Q: What does r2SCAN give for ScFeC (Cmmm)?
A: The plasma energy is 1.84 eV, the RMS Fermi velocity is 1.88 ×10⁵ m/s, the bulk resistivity × electron mean free path is 30.4 ×10⁻¹⁶ Ω m², the ħω_p,min is 1.26 eV, the highest plasma frequency ωp in any direction is 2.46 eV and the ρ × λ (best axis) is 18.9 ×10⁻¹⁶ Ω m².

Q: What does r2SCAN+U give for MnPaGe2O8 (I-4m2)?
A: The plasma energy is 0.45 eV, the RMS Fermi velocity is 1.61 ×10⁵ m/s, the bulk resistivity × electron mean free path is 479 ×10⁻¹⁶ Ω m², the ħω_p,min is 0.23 eV, the highest plasma frequency ωp in any direction is 0.53 eV and the ρ × λ (best axis) is 363 ×10⁻¹⁶ Ω m².

Task: estimate the r2SCAN result for TaCuGe2 (P4/nmm).
Answer: plasma energy 2.18 eV, RMS Fermi velocity 3.52 ×10⁵ m/s, bulk resistivity × electron mean free path 41.0 ×10⁻¹⁶ Ω m², ħω_p,min 1.71 eV, highest plasma frequency ωp in any direction 2.38 eV and ρ × λ (best axis) 34.7 ×10⁻¹⁶ Ω m²

Task: estimate the r2SCAN result for LaCoRh2B (P4/mmm).
Answer: plasma energy 3.52 eV, RMS Fermi velocity 5.04 ×10⁵ m/s, bulk resistivity × electron mean free path 22.2 ×10⁻¹⁶ Ω m², ħω_p,min 3.42 eV, highest plasma frequency ωp in any direction 3.71 eV and ρ × λ (best axis) 16.4 ×10⁻¹⁶ Ω m²

Task: estimate the r2SCAN+rVV10 result for La10Ge3Se7 (C2/m).
Answer: plasma energy 3.31 eV, RMS Fermi velocity 5.79 ×10⁵ m/s, bulk resistivity × electron mean free path 26.6 ×10⁻¹⁶ Ω m², ħω_p,min 3.18 eV, highest plasma frequency ωp in any direction 3.41 eV and ρ × λ (best axis) 25.0 ×10⁻¹⁶ Ω m²

Q: What does r2SCAN give for Ca2Pd2Al3 (C2/m)?
A: The plasma energy is 4.32 eV, the RMS Fermi velocity is 6.34 ×10⁵ m/s, the bulk resistivity × electron mean free path is 18.4 ×10⁻¹⁶ Ω m², the ħω_p,min is 3.32 eV, the highest plasma frequency ωp in any direction is 5.27 eV and the ρ × λ (best axis) is 14.9 ×10⁻¹⁶ Ω m².

Q: What does r2SCAN give for Pt5Sn (C2/m)?
A: The plasma energy is 3.98 eV, the RMS Fermi velocity is 3.38 ×10⁵ m/s, the bulk resistivity × electron mean free path is 12.5 ×10⁻¹⁶ Ω m², the ħω_p,min is 3.77 eV, the highest plasma frequency ωp in any direction is 4.24 eV and the ρ × λ (best axis) is 11.7 ×10⁻¹⁶ Ω m².

Q: What does r2SCAN give for Y2RuPd (P4/mmm)?
A: The plasma energy is 3.65 eV, the RMS Fermi velocity is 5.34 ×10⁵ m/s, the bulk resistivity × electron mean free path is 21.5 ×10⁻¹⁶ Ω m², the ħω_p,min is 2.60 eV, the highest plasma frequency ωp in any direction is 5.14 eV and the ρ × λ (best axis) is 10.8 ×10⁻¹⁶ Ω m².